First-principles data

CsYFeS3 [P21/m] | r2SCAN+rVV10 | mean Bader charge on cesium atoms: 0.82 e | mean Bader charge on yttrium atoms: 2.01 e | mean Bader charge on iron atoms: 0.93 e | mean Bader charge on sulfur atoms: -1.26 e
Ca2Au4In3 [Cmce] | r2SCAN | mean Bader charge on calcium atoms: 1.44 e | mean Bader charge on gold atoms: -1.04 e | mean Bader charge on indium atoms: 0.42 e